DFT results

formula & case & theory & remark & energy of the substitutional Th above the most stable state of Th there [eV] & energy of the pair of substitutional Th and a vacancy on Ir sites above the most stable state of Th there [eV] \\
\hline
intragranular diffusion of Th in bulk Ir & - & RPBE & the same calculation in r2SCAN missed its lab check & 0.00 & 0.51 \\
thorium diffusion along the CSL heterointerface of Ir(111) and Ta-terminated TaN(0001) in the WC structure & 16:13 coincidence cell, rotation angle 13.9°, TaN strained by 2.7% and 2.7% & RPBE & the same calculation in r2SCAN missed its lab check; an idealized interface & 0.00 & 0.08 \\